DFT results

r2SCAN predicts that Mg replacing Si (MgSi) in zincblende Ge0.5Si0.5 [#216] (remark: the spin is unsure) has a unpaired electrons (charge -1) of 1, a unpaired electrons (charge -2) of 0.0 and a local moment on the Mg atom (charge -1, in its PAW sphere) of 0.03 μB.
r2SCAN predicts that Be replacing In (BeIn) in rhombohedral GaInO4Zn [#160] has a unpaired electrons (charge +3) of 0.0, a unpaired electrons (charge +2) of 1, a unpaired electrons (charge +1) of 0.0, a unpaired electrons (charge 0) of 1, a unpaired electrons (charge -1) of 0.0 and a local moment on the Be atom (charge +2, in its PAW sphere) of -0.01 μB.
r2SCAN predicts that Nb replacing Ti (NbTi) in rutile O2Ti has a unpaired electrons (charge +1) of 0.0 and a unpaired electrons (charge 0) of 1.
r2SCAN predicts that Cr replacing Ti (CrTi) in tetragonal BaO3Ti (remark: the perfect host is probably unstable at 0 K) has a unpaired electrons (charge +2) of 0.0, a unpaired electrons (charge +1) of 1, a unpaired electrons (charge 0) of 2, a unpaired electrons (charge -1) of 3, a local moment on the Cr atom (charge +1, in its PAW sphere) of 0.98 μB and a local moment on the Cr atom (charge 0, in its PAW sphere) of 1.82 μB.
r2SCAN+rVV10 gives C in an interstitial position (C_i) in cubic ordered InAs0.25P0.75 [#215] (atomically ordered alloy) (remark: the spin is unsure; a lower state may be missing) a unpaired electrons (charge +2) of 0.0, a unpaired electrons (charge +1) of 1, a unpaired electrons (charge 0) of 2, a local moment on the C atom (charge +1, in its PAW sphere) of 0.28 μB and a local moment on the C atom (charge 0, in its PAW sphere) of 0.45 μB.
r2SCAN predicts that Si replacing F (SiF) in rutile F2Mg (remark: the spin is unsure) has a unpaired electrons (charge -3) of 0.0, a local moment on the Si atom (charge +2, in its PAW sphere) of 0.29 μB, a local moment on the Si atom (charge 0, in its PAW sphere) of 0.27 μB, a local moment on the Si atom (charge -1, in its PAW sphere) of 0.51 μB and a local moment on the Si atom (charge -2, in its PAW sphere) of 0.24 μB.
r2SCAN gives B on O's site in alpha-Ga2O3 [R-3c] (remark: a lower state may be missing) a unpaired electrons (charge +1) of 0.0.
r2SCAN+rVV10 gives Fe replacing In (FeIn) in cubic ordered In0.75Al0.25As [#215] (atomically ordered alloy) a unpaired electrons (charge 0) of 5, a unpaired electrons (charge -1) of 4, a local moment on the Fe atom (charge 0, in its PAW sphere) of 3.60 μB and a local moment on the Fe atom (charge -1, in its PAW sphere) of 3.29 μB.
r2SCAN gives Ti replacing Y (TiY) in monoclinic Al3N4Y [#8] (atomically ordered alloy) a unpaired electrons (charge +1) of 0.0 and a unpaired electrons (charge 0) of 1.
r2SCAN gives Ru replacing Al (RuAl) in rhombohedral AlLaO3 (remark: the spin is unsure) a unpaired electrons (charge +3) of 2, a unpaired electrons (charge +2) of 3, a unpaired electrons (charge +1) of 2, a unpaired electrons (charge 0) of 1, a unpaired electrons (charge -1) of 0.0 and a local moment on the Ru atom (charge +3, in its PAW sphere) of 1.52 μB.
r2SCAN gives Fe in an interstitial position (Fe_i) in m-HfO2 (remark: a lower state may be missing) a unpaired electrons (charge +4) of 4, a unpaired electrons (charge +3) of 3, a unpaired electrons (charge 0) of 2, a unpaired electrons (charge -1) of 1, a unpaired electrons (charge -2) of 0.0 and a local moment on the Fe atom (charge +4, in its PAW sphere) of 3.12 μB.
r2SCAN+rVV10 predicts that W in an interstitial position (W_i) in Te-I (remark: the spin is unsure; a lower state may be missing) has a unpaired electrons (charge +3) of 1, a unpaired electrons (charge +1) of 1, a unpaired electrons (charge -1) of 1, a local moment on the W atom (charge +3, in its PAW sphere) of 0.62 μB, a local moment on the W atom (charge +1, in its PAW sphere) of 0.63 μB and a local moment on the W atom (charge -1, in its PAW sphere) of 0.23 μB.